First-principles data

DFT-PBEsol gives Ca7MgC16 (space group Fmmm) (remark: doubtful: the cell and its end members may not have kept one structure) an energy of mixing from MgC2 and CaC2 in the P42/mnm structure of 5.568 meV/atom.